Formula, Space group, Case, Theory, Result
CaAlAsO, P63mc, "neutral Al interstitial, 32-atom cell", B1WC, theoretical largest gap near E_F 1.671 eV; theoretical gap between the highest occupied and lowest unoccupied levels 0.000 eV
(100)-oriented tetragonal InAl2As2Sb surface, "I-4m2, #119", t_film = 4.2 Å, hybrid DFT (HSE06), theoretical minimum direct band gap 2.083 eV